| Crystal | Symmetry | Case | measured | Method | Remark | Result |
|---|---|---|---|---|---|---|
| Ba3Lu4O9 | #155 | - | - | r2SCAN+D3(BJ)-ATM | - | formation energy -3.53 eV/atom |
| TiNbAl | #194 | - | - | SevenNet-l3i5 (machine-learned potential) | - | formation energy -0.34 eV/atom |
| Ga4Sn2TeS | I-4 | - | - | HSEsol+SOC | - | volume 26.6 Å³/atom |
| Ti3Ir2PdGaAl2 | #38 | - | - | DFT-PBEsol | - | lowest optical phonon at the zone centre (negative if imaginary) 94.89 cm⁻¹ |
| MgCdO2 | I-42d | - | - | r2SCAN+D3(BJ)-ATM | - | volume 13.7 Å³/atom |
| CoSi2 | I4/mcm | at 6 GPa | - | DFT-PBEsol | without LO-TO splitting | highest zone-center phonon 460 cm-1 |
| BaCuZn2 | R3m | - | - | PET-OMAD-S (machine-learned potential) | - | shear modulus (Hill average) 16.48 GPa; Young's modulus (Hill average) 44.13 GPa; elastic constant C11 100.5 GPa; elastic constant C12 42.84 GPa; elastic constant C13 18.45 GPa; elastic constant C33 67.18 GPa |
| Ta5Fe | #123 | (100) in-plane biaxial strain of +2.4%, no out-of-plane cell relaxation | - | EAM (force field) | - | energy relative to the unstrained cell 21.91 meV/atom; mean in-plane stress, positive in tension 8.449 GPa |
| TiMoN2 | #174 | - | - | r2SCAN+SOC | - | volume 10.4 Å³/atom |
| lime (calcium oxide) | - | -1.6% uniaxial strain parallel to [110] | unstrained CaO (lime, cubic, Fm-3m): density = 3.4 g/cm³ | DFT-r2SCAN | - | density 3.410 g/cm³; mean distance to the nearest neighbour 2.383 Å; shortest distance from Ca to its first shell of neighbours 2.383 Å; longest distance from Ca to its first shell of neighbours 2.405 Å; mean transverse strain 0.354 % |
| MgHfRuAu | F-43m | - | - | rSCAN | - | formation energy -0.45 eV/atom |
| YCoH6 | R-3m | - | - | DFT-PBEsol | - | elastic constant C13 45.72 GPa; elastic constant C33 144.1 GPa; elastic constant C44 47.92 GPa; Poisson's ratio (Hill average) 0.232; longitudinal speed of sound in a polycrystal 6.051 km/s; transverse speed of sound in a polycrystal 3.572 km/s |
| Cs2Co4Se3S | #38 | - | - | DFT-r2SCAN | - | density of states within about 0.2 eV of the Fermi level 0.530 states/eV per atom; spin polarisation near the Fermi level -75.25 %; largest spin moment on one atom 2.239 μB |
| Cs3H2F | #164 | - | - | r2SCAN+D3(BJ)+SOC | - | hole mass (harmonic mean over directions) 1.628 m_e |
| NiZnF4 | #82 | - | - | PET-OMat-S (machine-learned potential) | - | lowest optical phonon at the zone centre (negative if imaginary) 87.04 cm⁻¹ |
| TaAuZn2 | #225 | - | - | WC | - | density of states within about 0.2 eV of the Fermi level 0.665 states/eV per atom; mean Fermi velocity 3.172 10⁵ m/s |
| YGaBAs3 | #20 | - | - | DFT-PBEsol | - | highest zone-centre vibration of the computed cell 563.0 cm⁻¹ |
| In3BN2P2 | #115 | - | - | DFT-r2SCAN | - | density 5.510 g/cm³; mean distance to the nearest neighbour 2.133 Å; lattice constant a 3.553 Å; lattice constant c 10.63 Å; mean distance from the In site to its first shell of neighbours 2.172 Å |
| CsYSeTe | #160 | - | - | DFT-PBEsol | - | static dielectric constant 13.4 |
| cesium hexachloroniobate(V) (CsNbCl6) | #166 | - | - | DD-r2SCANH | - | calculated smallest direct gap 4.777 eV |
| LuScInF7 | #38 | - | - | DFT-PBEsol | without LO-TO splitting | highest zone-center phonon 520 cm-1 |
| Hf2TaReS4Se4 | #12 | - | - | DFT (LDA) | doubtful: it includes the strain energy of another functional's geometry | formation energy -1.01 eV/atom |
| Rb2PoI6 | #87 | - | - | DFT-HSE06 | - | volume 47.3 Å³/atom |
| Hf2TiSe3Te3 | P3m1 | at 1 GPa | - | HSE06+D3(BJ) | - | calculated band gap 0.00 eV |